[MACE-MPA-0 (machine-learned potential)] ScPt2Ga (space group #123): lowest zone-centre optic mode frequency (negative when imaginary) = 74.11 cm-1
[r²SCAN+rVV10] ReMo2Te6 (space group #12): ⟨d_NN⟩ (Re site, 10-fold coordination) = 2.927 Å
[DFT-LDA] CdZn3Se3Te (space group #46) (remark: doubtful: it includes the strain energy of another functional's geometry): E − E(R3m ordering) = 2.231 meV atom⁻¹
[PET-OMAD-S (machine-learned potential)] Pb3MoO6 (space group #12) (remark: without LO-TO splitting): highest optical phonon frequency at Γ = 716 cm-1
[DFT-LDA] BaNa6As (space group #166) (remark: doubtful: it includes the strain energy of another functional's geometry): E_f = -0.09 eV atom⁻¹
[DFT (r2SCAN)] Hf2Zr2C3O (space group #166), at a pressure of 10 GPa: average DOS within approximately ±0.2 eV of the Fermi level = 0.276 states/eV per atom
[r²SCAN+rVV10] Ti3TaSe8 (space group P-3m1): E_f = -1.21 eV atom⁻¹
[PET-MAD-S 1.6 (machine-learned potential)] Ta3W2Mo3 (space group #44), (010) biaxial strain, ε = -0.5%: energy relative to the unstrained structure = 0.919 meV atom⁻¹, average in-plane stress (σ_xx + σ_yy)/2 (tensile > 0) = -1.700 GPa